At the transition-state theory on r2SCAN+rVV10 level, the reaction O-Zr(NEtMe)3* + O3 → O-Zr(NEtMe)2(NMeCHMe-OOOH)* (oxidant's insertion; following O-H* + Zr(NEtMe)4 → O-Zr(NEtMe)3* + HNEtMe; the grafted Zr is bonded to one O and one OH of the surface) on α-cristobalite SiO2(101) with 4.9 single silanols per nm² (1.63 nm² cell) (remark: not checked against measurements; a higher saddle may lie on the way; a spin crossing wasn't calculated; an electron probably moves on adsorption; its electronic state is in doubt; one determinant describes ozone poorly; the surface has already gained unpaired spins) shows a log10 of the surface reaction rate constant in s⁻¹, starting from the adsorbed state, at 100 °C of 6.4, a log10 of the surface reaction rate constant in s⁻¹, starting from the adsorbed state, at 200 °C of 7.8, a log10 of the surface reaction rate constant in s⁻¹, starting from the adsorbed state, at 300 °C of 8.7 and a log10 of the surface reaction rate constant in s⁻¹, starting from the adsorbed state, at 400 °C of 9.4.